Simulation summary

Crystal; Space group; Case; Functional; Remark; Energy of substitution [eV]
SnGa₄Sb₂Te; I4̄2m, No. 121; chlorine-on-tellurium substitution (Cl_Te), 1 in 4; BEEF-vdW; doubtful; 0.04
CoPtSe4; -; Al substituting for Co in a sheet, 1 in 6; r²SCAN; -; -1.38
Sn2GeSi2; C2/m; As substituting for Ge, 1 in 6; vdW-DF-cx; doubtful: it includes the strain energy of another functional's geometry; 0.34
CuLaO₂; P6₃/mmc, No. 194; lutetium-on-lanthanum substitution (Lu_La), 1 in 8; PET-OMat-S+D3(BJ) (machine-learned potential); -; -0.17
CuNb₂CS₂; P3m1, No. 156; tungsten-on-niobium substitution (W_Nb) (3-fold site), 1 in 8; r²SCAN; -; 1.97
Heusler AlNi₂Hf; Fm3̄m, No. 225; titanium-on-hafnium substitution (Ti_Hf), 1 in 8; PBEsol; -; 0.04
In₈As₇Sb; R3, No. 146; nitrogen-on-arsenic substitution (N_As) (site 2 of 3), 1 in 14; HSE06; -; 1.91
Al₅Ag₂Ni; R3m, No. 160; gold-on-silver substitution (Au_Ag) (next to 6 Ag and 6 Al), 1 in 8; r²SCAN+SOC; doubtful: it includes the strain energy of another functional's geometry; -0.54
SnAu₂BaS₄; C222₁, No. 20; indium-on-tin substitution (In_Sn), 1 in 4; PET-MAD-S 1.6 (machine-learned potential); -; -0.36
HgMgS₂; P1, No. 1; zinc-on-magnesium substitution (Zn_Mg) (site 1 of 2), 1 in 8; PET-OMAD-S (machine-learned potential); -; 1.23
Ni₃PdPtFe₃; P4mm, No. 99; cobalt-on-palladium substitution (Co_Pd), 1 in 4; PBEsol; -; 0.01
AgPdZr; P4/nmm, No. 129; tungsten-on-zirconium substitution (W_Zr), 1 in 8; HSE06; doubtful: it includes the strain energy of another functional's geometry; 1.36